Zn/1H-MoS₂ free-standing monolayer with a four-S vacancy cluster made of two adjacent empty columns (one Zn atom)
functional: rev-vdW-DF2 on r2SCAN+rVV10 geometries
remark: not checked against measurements
ΔE‡ for passage through the sheet, relative to the landing site: 1.86 eV